formula, space group, system, functional, remark, result, measured
Cu5Ni5Ti2, No. 47, 1/1 superlattice, r2SCAN+rVV10, -, formation energy per atom -0.2 eV atom⁻¹, -
FeRuSi4, No. 123, 1/1 superlattice, LDA, -, DOS within ~0.4 eV of EF 0.348 states/eV per atom, -
F2SSeY2, No. 10, 1/1 superlattice, HSE06, -, computed band gap 3.5 eV, -
La4PSe2Te, No. 10, -, PBEsol, -, DOS within ~0.4 eV of EF 0.469 states/eV per atom, -
Fe2Ni2TaZn, No. 115, 2/2 superlattice, mBEEF, -, computed band gap 0.0 eV, -
Al2NbTi, No. 123, 2/2 superlattice, PET-OMat-S (machine-learned potential), -, single-crystal elastic constant C44 102.7 GPa; ν_VRH 0.318; isotropic aggregate VP 6.335 km/s; aggregate shear-wave velocity VS 3.271 km/s; ΘD (elastic) 427.3 K, -
BaCaCuLiO4, No. 25, 2/2 superlattice, PBEsol, doubtful: the gap is so narrow that the bands may be inverted, hole conductivity effective mass (directional harmonic mean) 1.075 m0, -
tetragonal barium molybdate, -, -, LDA, doubtful: it includes the strain energy of another functional's geometry, formation energy per atom -2.9 eV atom⁻¹, formation enthalpy = -370 kcal/mol (298 K)
Ag2MgSnTe4, No. 111, -, PET-MAD-S 1.6 (machine-learned potential), -, formation energy per atom -0.4 eV atom⁻¹, -
Hf2RhAu3, P4mm, -, PBEsol+DMFT, -, computed band gap 0.0 eV, -
Rh3Ti2Zn3, No. 166, 1/1 superlattice, r²SCAN, -, DOS within ~0.4 eV of EF 0.829 states/eV per atom, -
AuPbSnSr, No. 38, 1/1 superlattice, PBEsol, -, formation energy per atom -0.5 eV atom⁻¹, -